At the r²SCAN level, intermetallic SrMg$_{8}$Ga$_{4}$ (space group I4/mmm) shows a closest Mg–Ga contact distance of 2.86 Å, a shortest Mg–Mg distance of 2.93 Å and a closest Sr–Mg contact distance of 3.45 Å.
According to r²SCAN, intermetallic InGa$_{2}$Al (space group Pmmm) has a closest Ga–Al contact distance of 2.80 Å and a shortest In–In distance of 2.92 Å.